Calculated properties

## barium superoxide (Ba(O2)2) (space group No. 15), (0 1 0) surface
r²SCAN results
surface energy: 0.27 J/m²

## V2TbK2RbO8 (space group No. 164)
HSE results
remark: 4f levels left out
calculated band gap: 4.98 eV